Computed values

Formula & Symmetry & System & Method & Mean nearest-neighbor separation [Å] & Shortest Cu nearest-neighbour distance [Å] & Longest Cu bond length in the first coordination shell [Å] \\
\hline
tetragonal W₂CuAl₅ & P4/mmm & uniaxial strain ∥ [100]: +1.6%, transverse dimensions constant & r2SCAN meta-GGA & 2.680 & 2.680 & 2.733 \\